(100) InGeTe$_3$ surface in P2$_1$/m, No. 11, 11.1 Å slab by DFT-HSE06 => electronic density of states near the Fermi level (within about 0.2 eV) 0.325 states/eV per atom